Task: estimate the r²SCAN result for orthorhombic V7FeB8 (Pmm2).
Answer: largest atomic magnetic moment 2.03 μ_B, volume magnetization μ_0M 0.00 T, modulus of the electron spin polarization P(E_F) 0.00 % and energy advantage of parallel spin alignment over the best alternative arrangement -20 meV per magnetic atom

Q: What does r²SCAN give for La4Ni13 (R-3m) (remark: the magnetic order is undecided)?
A: The largest atomic magnetic moment is 0.46 μ_B, the volume magnetization μ_0M is 0.00 T, the modulus of the electron spin polarization P(E_F) is 0.00 % and the energy advantage of parallel spin alignment over the best alternative arrangement is 0.0 meV per magnetic atom.

Task: estimate the HSE result for orthorhombic Ca7Cu8ZnO16 (Pmm2).
Answer: largest atomic magnetic moment 0.71 μ_B and volume magnetization μ_0M 0.24 T

Q: What does r2SCAN+U give for FeAsO3 (P21/c)?
A: The largest atomic magnetic moment is 3.87 μ_B, the volume magnetization μ_0M is 0.00 T and the energy advantage of parallel spin alignment over the best alternative arrangement is -41 meV per magnetic atom.

Task: estimate the r²SCAN result for tetragonal CoNi4Be2Bi (P4/nmm).
Answer: largest atomic magnetic moment 1.77 μ_B, volume magnetization μ_0M 0.00 T, modulus of the electron spin polarization P(E_F) 0.00 % and energy advantage of parallel spin alignment over the best alternative arrangement -14 meV per magnetic atom

Task: estimate the r2SCAN+rVV10 result for monoclinic MoZn4In8Sn3Sb15Te (Pm).
Answer: largest atomic magnetic moment 2.13 μ_B, volume magnetization μ_0M 0.03 T, modulus of the electron spin polarization P(E_F) 98 % and energy advantage of parallel spin alignment over the best alternative arrangement 7 meV per magnetic atom

Q: What does r²SCAN give for rhombohedral Ag8MgAl7O16 (R-3m) (remark: the magnetic order is undecided)?
A: The largest atomic magnetic moment is 0.06 μ_B, the volume magnetization μ_0M is 0.03 T, the modulus of the electron spin polarization P(E_F) is 55 % and the energy advantage of parallel spin alignment over the best alternative arrangement is 2 meV per magnetic atom.

Task: estimate the r²SCAN result for YFe2Co5B2 (Cmmm) (remark: the magnetic order is undecided).
Answer: largest atomic magnetic moment 2.99 μ_B, volume magnetization μ_0M 0.00 T, modulus of the electron spin polarization P(E_F) 0.00 % and energy advantage of parallel spin alignment over the best alternative arrangement -3 meV per magnetic atom

Q: What does r²SCAN give for tetragonal Ni6SiTe2 (I4mm) (remark: the magnetic order is undecided)?
A: The largest atomic magnetic moment is 0.09 μ_B, the volume magnetization μ_0M is 0.02 T, the modulus of the electron spin polarization P(E_F) is 1 % and the energy advantage of parallel spin alignment over the best alternative arrangement is 0.6 meV per magnetic atom.

Task: estimate the r2SCAN+U result for orthorhombic Na2FeAlO4 (C222_1).
Answer: largest atomic magnetic moment 3.80 μ_B, volume magnetization μ_0M 0.00 T and energy advantage of parallel spin alignment over the best alternative arrangement -6 meV per magnetic atom

Task: estimate the r²SCAN result for KCu6O8 (Pmmm) (remark: the magnetic order is undecided).
Answer: largest atomic magnetic moment 0.48 μ_B, volume magnetization μ_0M 0.00 T, modulus of the electron spin polarization P(E_F) 0.00 % and energy advantage of parallel spin alignment over the best alternative arrangement -18 meV per magnetic atom

Q: What does r²SCAN give for tetragonal CuCoS2 (I-42d)?
A: The largest atomic magnetic moment is 2.06 μ_B, the volume magnetization μ_0M is 0.00 T, the modulus of the electron spin polarization P(E_F) is 0.00 % and the energy advantage of parallel spin alignment over the best alternative arrangement is -36 meV per magnetic atom.

Task: estimate the r²SCAN result for triclinic Mn6Ge (P-1).
Answer: largest atomic magnetic moment 3.64 μ_B, volume magnetization μ_0M 0.00 T, modulus of the electron spin polarization P(E_F) 0.00 % and energy advantage of parallel spin alignment over the best alternative arrangement -174 meV per magnetic atom

Task: estimate the r2SCAN+U+rVV10 result for Cu2Ti5O12 (P-1) (remark: the magnetic order is undecided).
Answer: largest atomic magnetic moment 0.72 μ_B, volume magnetization μ_0M 0.11 T and energy advantage of parallel spin alignment over the best alternative arrangement 0.0 meV per magnetic atom

Task: estimate the r²SCAN result for orthorhombic Ti2ZnPb (Cmmm).
Answer: largest atomic magnetic moment 1.06 μ_B, volume magnetization μ_0M 0.00 T, modulus of the electron spin polarization P(E_F) 0.00 % and energy advantage of parallel spin alignment over the best alternative arrangement -26.5 meV per magnetic atom

Q: What does r²SCAN give for orthorhombic Tl2PuO4 (Pbam) (remark: the magnetic order is undecided)?
A: The largest atomic magnetic moment is 1.91 μ_B and the volume magnetization μ_0M is 0.18 T.

Q: What does r2SCAN+rVV10 give for monoclinic Sr5N3 (C2/m) (remark: the magnetic order is undecided)?
A: The largest atomic magnetic moment is 0.07 μ_B, the volume magnetization μ_0M is 0.03 T and the modulus of the electron spin polarization P(E_F) is 1 %.

Q: What does r2SCAN+U give for triclinic MgFe5V6O24 (P1) (remark: the magnetic order is undecided)?
A: The largest atomic magnetic moment is 3.96 μ_B, the volume magnetization μ_0M is 0.00 T and the energy advantage of parallel spin alignment over the best alternative arrangement is -7 meV per magnetic atom.

Q: What does r2SCAN+U give for Ba2Sr2NiFeMo2O12 (Pmmm)?
A: The largest atomic magnetic moment is 3.54 μ_B, the volume magnetization μ_0M is 0.00 T and the energy advantage of parallel spin alignment over the best alternative arrangement is -10 meV per magnetic atom.

Task: estimate the r²SCAN result for MnRuGa2 (I4/mmm).
Answer: largest atomic magnetic moment 3.69 μ_B, volume magnetization μ_0M 0.00 T, modulus of the electron spin polarization P(E_F) 0.00 % and energy advantage of parallel spin alignment over the best alternative arrangement -74.1 meV per magnetic atom

Task: estimate the r²SCAN result for LaRhPO (P4/nmm) (remark: the magnetic order is undecided).
Answer: largest atomic magnetic moment 0.29 μ_B, volume magnetization μ_0M 0.06 T, modulus of the electron spin polarization P(E_F) 32 % and energy advantage of parallel spin alignment over the best alternative arrangement 0.0 meV per magnetic atom

Task: estimate the r²SCAN result for monoclinic WNi9Pt2 (C2/m) (remark: the magnetic order is undecided).
Answer: largest atomic magnetic moment 0.89 μ_B, volume magnetization μ_0M 0.38 T, modulus of the electron spin polarization P(E_F) 30 % and energy advantage of parallel spin alignment over the best alternative arrangement 0.0 meV per magnetic atom

Q: What does r²SCAN give for Cs3Rb2Ti8O18 (Pm) (remark: the magnetic order is undecided)?
A: The largest atomic magnetic moment is 0.20 μ_B, the volume magnetization μ_0M is 0.03 T, the modulus of the electron spin polarization P(E_F) is 78 % and the energy advantage of parallel spin alignment over the best alternative arrangement is 0.0 meV per magnetic atom.

Task: estimate the r²SCAN result for tetragonal Mn3N (P4/nmm).
Answer: largest atomic magnetic moment 3.44 μ_B, volume magnetization μ_0M 0.00 T and modulus of the electron spin polarization P(E_F) 0.00 %

Task: estimate the r²SCAN result for triclinic CeTi14Sn4TcO40 (P1).
Answer: largest atomic magnetic moment 1.67 μ_B and energy advantage of parallel spin alignment over the best alternative arrangement -5 meV per magnetic atom

Q: What does r2SCAN+U+rVV10 give for Sr2CuO2(O2) (P-1)?
A: The largest atomic magnetic moment is 0.57 μ_B, the volume magnetization μ_0M is 0.00 T and the energy advantage of parallel spin alignment over the best alternative arrangement is -145 meV per magnetic atom.

Q: What does r²SCAN give for orthorhombic Co2Pt3Ge3 (Pbam)?
A: The largest atomic magnetic moment is 1.76 μ_B, the volume magnetization μ_0M is 0.00 T, the modulus of the electron spin polarization P(E_F) is 0.00 % and the energy advantage of parallel spin alignment over the best alternative arrangement is -30 meV per magnetic atom.

Q: What does r²SCAN give for orthorhombic Cs3W2Si2N8 (Pmm2) (remark: the magnetic order is undecided)?
A: The largest atomic magnetic moment is 0.25 μ_B and the volume magnetization μ_0M is 0.04 T.

Q: What does r2SCAN+rVV10 give for trigonal Cu6BC5N2 (P3m1)?
A: The largest atomic magnetic moment is 0.10 μ_B, the volume magnetization μ_0M is 0.02 T, the modulus of the electron spin polarization P(E_F) is 20 % and the energy advantage of parallel spin alignment over the best alternative arrangement is 11 meV per magnetic atom.

Task: estimate the r²SCAN result for rhombohedral Co5Cu3Al7Si (R3m).
Answer: largest atomic magnetic moment 1.18 μ_B, volume magnetization μ_0M 0.07 T, modulus of the electron spin polarization P(E_F) 18 % and energy advantage of parallel spin alignment over the best alternative arrangement -9 meV per magnetic atom

Q: What does r2SCAN+U give for orthorhombic K2NaMoO5 (Pbcm)?
A: The largest atomic magnetic moment is 0.87 μ_B, the volume magnetization μ_0M is 0.00 T and the energy advantage of parallel spin alignment over the best alternative arrangement is -1 meV per magnetic atom.

Task: estimate the r2SCAN+U result for triclinic Sr10CoFe4Mo5O30 (P-1).
Answer: largest atomic magnetic moment 3.54 μ_B, volume magnetization μ_0M 0.00 T and energy advantage of parallel spin alignment over the best alternative arrangement -9 meV per magnetic atom